Computed values

formula	space group	system	theory	remark	result	expt.
InO4ScZn	R3m, rhombohedral	-	SevenNet-l3i5+D3(BJ) (machine-learned potential)	-	GH 49.60 GPa; VRH-averaged elastic modulus E 133.6 GPa; elastic stiffness constant C11 228.1 GPa; elastic stiffness constant C12 140.7 GPa; elastic stiffness constant C13 90.38 GPa; elastic stiffness constant C33 214.2 GPa	-
cubic strontium stannate	-	-	B3LYP	-	calculated bandgap energy 2.84 eV	SrSnO3 (perovskite, Pnma): optical gap = 4.06 eV
TaNbAsP	Imm2	(010) surface, 6.8 Å film	r2SCAN	-	workfunction 4.78 eV	-
aluminum fluoride	Pm-3m, cubic	neutral vacancy on the F sublattice (VF), 32-atom cell, Al-rich	PBEsol+D3(BJ)	doubtful: it includes the strain energy of another functional's geometry	formation enthalpy 2.19 eV	-